crystal, symmetry, case, method, E_vac − EF [eV]
Au5Sc4Ca, #123, (110) slab, r2SCAN, 3.5